Computed values

With r2SCAN+rVV10, we obtain for the point defect Os_i (q = 0) in BaOsFeO6 (#149) (27-site supercell, all Δμ = 0 relative to the elemental phases) (remark: doubtful: it includes the strain energy of another functional's geometry) an energy of formation of 0.6 eV.
With DFT (r2SCAN), we obtain for a (110) film of Cs2TlMnCl6 (about 8 Å thick (on the ordered crystal's own axes)) a calculated band gap of 0.4 eV.